Calculated properties

Compound	Symmetry	Case	Method	Remark	Result
molybdenum mononitride	No. 194	La_Mo (site 1 of 2), site fraction 1/16	PBEsol+SOC	-	density of states within about 0.4 eV of the Fermi level 0.412 states/eV per atom
ordered CdSe0.75Te0.25	No. 6	V_Se^× (site 3 of 3), 32-site supercell	GW (G₀W₀@PBEsol)	-	computed widest gap near the Fermi level 1.594 eV; computed gap between filled and empty levels 1.594 eV
Al4Ca3SrO10	No. 1	-	HSE06	-	mean distance from Sr to its 7 nearest neighbours 2.531 Å
Pt3Au	Cmmm	Zn substituting for Au, 1 in 8	PBEsol	-	density of states within about 0.4 eV of the Fermi level 1.065 states/eV per atom
Sn3Ga3Ag2	No. 21	-	HSEsol	doubtful: it relaxed to a cell whose proportions differ from the given one's by over 8%	computed band gap 0.00 eV
Ga4ZnCu3Ca2	No. 115	Ga_Cu^× (5-fold site), 30-site supercell	r2SCAN	-	density of states within about 0.4 eV of the Fermi level 0.372 states/eV per atom
HfRuPdGa	I-4m2	(100) surface, 10.5 Å film	optB88-vdW	-	computed band gap 0.00 eV
NiPt2CoFe6(110) slab	No. 99	3.8 Å thick film	r2SCAN	-	density of states within about 0.2 eV of the Fermi level 0.633 states/eV per atom; spin polarisation near the Fermi level -51.22 %; largest spin moment on one atom 3.435 μB
GaSc4C2Sb	No. 187	V_C^×, 32-site supercell, all Δμ = 0 relative to the elemental phases	r2SCAN+SOC	doubtful: it includes the strain energy of another functional's geometry	formation energy 2.01 eV
CdZn2S3	Imm2	(100) surface, 9.7 Å film	HISS	-	computed band gap 3.61 eV
CuMgP(110) slab	No. 216	4.1 Å thick film	N12-SX	-	electron affinity 2.45 eV
CdBiO3	R3	-	PBEsol	-	elastic constant C44 30.23 GPa; Poisson's ratio (Hill average) 0.357; longitudinal speed of sound in a polycrystal 4.310 km/s; transverse speed of sound in a polycrystal 2.032 km/s; elastic Debye temperature 280.1 K
potassium tin tribromide(100) slab	No. 63	4.3 Å thick film	HSE06	-	electron affinity 2.35 eV
Al3In4P5Sb2	No. 8	V_In^× (site 3 of 4), 42-site supercell, all Δμ = 0 relative to the elemental phases	optPBE-vdW	doubtful: it includes the strain energy of another functional's geometry	formation energy 1.56 eV
Sn2ZnBa(001) slab	No. 63	7.1 Å thick film	r2SCAN	-	surface energy 0.62 J/m²
PtRh8	-	thin (110)-oriented layer, ~11 Å slab cut parallel to {100} of the cubic parent structure, with Au occupying the outermost Rh sites	LDA (VWN)	-	density of states within about 0.2 eV of the Fermi level 1.190 states/eV per atom